Calculated properties

| compound | system | method | remark | result |
|---|---|---|---|---|
| α-cristobalite SiO2(101) with 4.9 single silanols per nm² | reaction O-MoCl4* + BH3 → O-MoHCl3* + BH2Cl (ligand swap with a co-reactant; following O-H* + MoCl5 → O-MoCl4* + HCl; the grafted Mo is bonded to one O of the surface), 1.63 nm² cell | transition-state theory on RPBE//r2SCAN+rVV10 | not checked against measurements; the products lie above the transition state | log10 of the reaction rate per free site in s⁻¹ from the gas at 1 Torr and 200 °C -1.0; log10 of the reaction rate per free site in s⁻¹ from the gas at 1 Torr and 300 °C -0.3; log10 of the reaction rate per free site in s⁻¹ from the gas at 1 Torr and 400 °C 0.1; log10 of the surface reaction rate constant in s⁻¹, starting from the adsorbed state, at 100 °C 4.1; log10 of the surface reaction rate constant in s⁻¹, starting from the adsorbed state, at 200 °C 6.2; log10 of the surface reaction rate constant in s⁻¹, starting from the adsorbed state, at 300 °C 7.5 |
| clean Si(001)-2×1, strained by +3.0% in its plane | reaction Si2H6(g) → Si2H5* + H* (dissociative adsorption) at the two atoms of one dimer (bare Si and bare Si), 2.51 nm² cell | transition-state theory on HSE06-D3(BJ)//r2SCAN+rVV10 | r2SCAN+rVV10 missed its lab check on barriers | log10 of the reaction rate per free site in s⁻¹ from the gas at 1 Torr and 800 °C 4.2; log10 of the reaction rate per free site in s⁻¹ from the gas at 1 Torr and 1000 °C 3.8; log10 of the surface reaction rate constant in s⁻¹, starting from the adsorbed state, at 400 °C 10.7; log10 of the surface reaction rate constant in s⁻¹, starting from the adsorbed state, at 600 °C 11.0; log10 of the surface reaction rate constant in s⁻¹, starting from the adsorbed state, at 800 °C 11.2; log10 of the surface reaction rate constant in s⁻¹, starting from the adsorbed state, at 1000 °C 11.3 |